First-principles data

| crystal | symmetry | case | theory | remark | result |
|---|---|---|---|---|---|
| Fe₆Co | R-3m, No. 166 | (02-27) face | r²SCAN | - | WF 3.7 eV |
| Sr3GeO5 | I4cm | - | HSE | - | calculated energy band gap 4.5 eV |
| Cu₂SiTe₂Se | Cmc2₁, No. 36 | - | r²SCAN+rVV10 | - | formation energy per atom -0.1 eV per atom |
| CaLu₂O₄ | Cmcm, No. 63 | gap: own, wavelength: 589, thickness: 500 | r²SCAN with independent particles and PBE0's gap, where absorption reaches 1 per μm | by direct transitions alone, 0.54 eV above the indirect gap | optical absorption edge taken at α = 1 μm⁻¹ 6.07 eV |
| Pt₅ZnAs | P4/mmm, No. 123 | - | r²SCAN | - | calculated energy band gap 0.0 eV |
| YZr₄N₆ | Cmcm, No. 63 | - | r²SCAN | - | reflectance difference between polarizations at 633 nm 13 points; ⟨ε_2^inter⟩ (λ = 800–2500 nm) 8.8; spectrally averaged (700–1350 nm) volume-normalised absorption of a small nanosphere in water 14.8 μm² per μm³; spectrally averaged (400–700 nm) volume-normalised absorption of a small nanosphere in water 2.9 μm² per μm³ |
| LaNb₂Ge₂ | I4/mmm, No. 139 | - | GGA-PBEsol | - | volume 20 Å3/atom |
| Y₄HfN₅ | C2/m, No. 12 | - | r²SCAN | - | incompressibility 187 GPa |
| HoNiGe₃ | Cmmm, No. 65 | - | r²SCAN | - | intrinsic coherence length ξ_0 from r²SCAN 1169 nm; r2SCAN London penetration depth λ_L in the clean limit 56 nm; λ⟨ω²⟩ (r2SCAN) 102 meV²; ω_log (r2SCAN) 12.2 meV |
| Ca₃Mo₂O₇ | Cc, No. 9 | - | r²SCAN+U+rVV10 | - | shear modulus of elasticity 67 GPa; tensile modulus 177 GPa |
| Nb2FeCo3 | P63/mmc | - | r²SCAN | - | flat-surface solar absorptance 35 %; visible light transmittance of a film 10 nm thick 14 %; localised surface plasmon Q factor (−ε_1/ε_2) for 633 nm light 0.15; power reflection coefficient at 633 nm 64 %; ⟨ε_2^inter⟩ (λ = 800–2500 nm) 61.1; spectrally averaged (700–1350 nm) volume-normalised absorption of a small nanosphere in water 3.2 μm² per μm³ |
| BaGe2O5 | Cmce | - | r²SCAN | - | maximum directional lattice thermal conductivity at 300 K from the Boltzmann transport equation with r2SCAN 6.53 W m⁻¹ K⁻¹ |
| Sc₂ZnGe₂ | P4/mbm, No. 127 | (100) face | r²SCAN | - | surface energy 1.2 J/m2 |
| Hg₂CdTe₂Se | Imm2, No. 44 | (130) face | r²SCAN | - | surface energy 0.2 J/m2 |
| Ba₄SnSb | I4mm, No. 107 | - | r²SCAN | - | shear modulus of elasticity 14 GPa; tensile modulus 35 GPa |
| CdAsP | C2 | - | r²SCAN+rVV10 | - | incompressibility 51 GPa |